First-principles data

Crystal & Case & Theory & Remark & Result \\
\hline
a free-standing (111) film of 4 cation layers cut from monoclinic (P21/c) ZrO2 & bare & HSE06 on r2SCAN+rVV10 geometries & this method missed its lab check; the k-mesh can miss a band edge & ionization energy from the bulk VBM averaged over both surfaces 7.92 eV \\
Pca2_1 HfO2 (001) slab in vacuum (6 cation layers) & polar axis c, 1×2 cell, with 2 × (OH⁻ added on the positive face and H⁺ added on the negative face), doped with 1 Nb for Hf and 1 N for O per 52 Å² cell, dopants in the outermost cation layer at the polarization's negative face & r2SCAN+rVV10 & not checked against measurements; sensitive to the arrangement of H; the k-mesh can miss a band edge & ionisation energy of the positively polarised face 6.77 eV; VBM depth below the vacuum level of the negative polar face 6.99 eV; EA of the positively polarized surface 2.85 eV; electron affinity E_vac − EC on the side with negative bound polarization charge 3.08 eV; calculated band gap Eg (counting any surface states) 3.9 eV \\
unsupported (100) nanosheet comprising 6 cationic layers of m-Hf0.5Zr0.5O2 (P21/c) & Hf and Zr alternating plane by plane, 1 surface O swapped for 2 Cl apiece on each side of a cell of area 27 Å² & HSE06 on r2SCAN+rVV10 geometries & this method missed its lab check; the k-mesh can miss a band edge & ionization energy from the bulk VBM averaged over both surfaces 9.78 eV \\
freestanding GaN thin film with (10-10) orientation and 3 cation layers derived from the wurtzite structure (P63mc) & bare surfaces & r2SCAN+rVV10 & not checked against measurements; the k-mesh can miss a band edge & mean ionization potential (IP) of the top and bottom surfaces 5.89 eV; electron affinity averaged over both surfaces 3.98 eV; calculated band gap Eg (counting any surface states) 1.9 eV \\
a free-standing (010) film of 7 cation layers cut from monoclinic (P21/c) HfO2 & bare & r2SCAN+rVV10 & not checked against measurements; the k-mesh can miss a band edge & mean ionization potential (IP) of the top and bottom surfaces 8.34 eV; electron affinity averaged over both surfaces 3.99 eV; calculated band gap Eg (counting any surface states) 4.3 eV \\
free-standing fluorite (Fm-3m) CeO2(110) slab with 8 cation layers & 2 HF adsorbed on each surface per 42 Å² cell & one-shot HSE06 on r2SCAN+rVV10 orbitals and geometries & not checked against measurements; sensitive to the arrangement of H; the k-mesh can miss a band edge & depth of the valence band maximum below the higher of the two surface vacuum levels 9.13 eV; IP (surface with the lower vacuum level) 7.23 eV \\
free-standing (101) slab of tetragonal (P42/nmc) ZrO2 with 6 cation layers & indexed on a 3.6 × 3.6 × 5.2 Å cell, bare, doped with 1 Ge for Zr per 45 Å² cell, dopants in the outermost cation layer & r2SCAN+rVV10 & not checked against measurements; the k-mesh can miss a band edge & depth of the valence band maximum below the vacuum level of the face near the dopants 7.03 eV; far-side ionization potential (IP) 7.02 eV; electron affinity of the surface near the dopants 2.90 eV; electron affinity (EA) at the face farther from the dopants 2.90 eV; calculated band gap Eg (counting any surface states) 4.1 eV \\
freestanding AlN thin film with (0001) orientation and 3 cation layers derived from the wurtzite structure (P63mc) & 2×2 cell (33 Å²), adsorbed ion pairs at 3 per cell, F⁻ on the positive face, H⁺ on the negative face & HSE06 on r2SCAN+rVV10 geometries & not checked against measurements; sensitive to the arrangement of H; the k-mesh can miss a band edge & ionisation energy of the positively polarised face 9.62 eV; VBM depth below the vacuum level of the negative polar face 4.81 eV; EA of the positively polarized surface 5.61 eV; electron affinity E_vac − EC on the side with negative bound polarization charge 0.80 eV; calculated band gap Eg (counting any surface states) 4.0 eV \\